Calculated properties

CoCu11 (C2/m), under biaxial strain of +3% in the (010) plane by HSE06 → electronic density of states near the Fermi level (within about 0.4 eV) 0.238 states/eV per atom, spin polarization ratio near the Fermi energy -4.72 %, highest spin moment of any atom 2.005 Bohr magnetons